[DFT (r2SCAN)] cubic Nb6AlPb (Pm-3): calculated density = 8.997 g/cc, average distance from each atom to its closest neighbor = 2.627 Å, a = 5.267 Å, average nearest-neighbor distance at the 12-coordinate Pb site = 2.970 Å
[DFT (r2SCAN)] cubic Cu7In (Fm-3m): calculated density = 9.154 g/cc, average distance from each atom to its closest neighbor = 2.618 Å, a = 7.405 Å, average nearest-neighbor distance at the 12-coordinate Cu site = 2.618 Å
[DFT (r2SCAN)] Pt3Au8 (C2/m): calculated density = 19.33 g/cc, average distance from each atom to its closest neighbor = 2.852 Å, a = 9.049 Å, b-axis lattice constant = 4.102 Å, unit cell dimension c = 10.40 Å, β angle of the conventional unit cell = 105.9 degrees
[DFT (r2SCAN)] cubic Cs2InBiI6 (Fm-3m): calculated density = 4.511 g/cc, average distance from each atom to its closest neighbor = 3.368 Å, a = 12.58 Å, average nearest-neighbor distance at the 6-coordinate Bi site = 3.084 Å